Calculated properties

SiCl₄ on Si-terminated NiSi₂(111) with 15.6 Ni atoms per nm² preadsorbed, 1.15 nm² cell
functional: RPBE//rev-vdW-DF2
remark: the same calculation in rev-vdW-DF2 missed its lab check on clean surfaces
surface binding energy of the adsorbate, Eb (negative if bound): 0.31 eV